At the r²SCAN level, CrNa3H6 (space group C2/m) shows a largest spin moment on one atom of 2.980 μB and a median energy of the optical transitions of 6.759 eV.
According to r²SCAN, VTiCs4F10 (space group C2/m) has a largest spin moment on one atom of 2.188 μB.
According to HSE, UWB4 (space group Cmmm) (remark: doubtful) has a largest spin moment on one atom of 1.647 μB.
At the HSE06+D3(BJ) level, Fe2Ca3O5Br2 (space group I4/mmm) (-4.5% biaxial (001) strain at constant perpendicular cell length) (remark: doubtful: the k-mesh, or the interpolation on it, may be too coarse) shows a largest spin moment on one atom of 4.130 μB.
According to HSE, ZrVS2Se2 (space group P-3m1) (under 3 GPa) has a largest spin moment on one atom of 1.353 μB.
At the WC level, BaSrFe2O6 (space group P4/mmm) (spins up-up-down) shows a largest spin moment on one atom of 2.758 μB.
At the GGA-PBEsol level, Pu2O2S (space group P-3m1) shows a largest spin moment on one atom of 4.201 μB.
According to HSE, NiCuO2 (space group C2/m) (120-degree spiral spin configuration) has a largest spin moment on one atom of 1.647 μB.